formula	symmetry	functional	magnetic moment per atom [Bohr magnetons per atom]
LiYZrO4	Pbcm	DFT (r2SCAN)	0.00
Bi₂MoO₅I₂	Amm2	r2SCAN+rVV10	0.00
Zr₂S₃	P6₃/mmc	r2SCAN+rVV10	0.00
MoCr₂Si₆	C222	DFT (r2SCAN)	0.00